Computed values

## polar orthorhombic (Pca21) ZrO2 with Te on 6.25% of the cation sites, stress-free, one quasi-random Zr30Te2O64 cell, uniform polarization reversal with oxygen crossing the cation planes, through Pbcm
r²SCAN+rVV10 results
mean anion–cation relative displacement: 0.714 Å
effective charge per anion over the polarisation reversal path: -2.08 e

## low-density amorphous InGaZnO4 (4.75 g/cm³), O atom (bonded to 2 In and 1 Ga at 1.83 to 2.22 Å), no defects, quench #7
r²SCAN results
remark: such values missed their lab check; a learned potential made the glass; the sign means little, as η is near 1
NQCC C_Q for ¹⁷O: 3.06 MHz
η (EFG): 0.99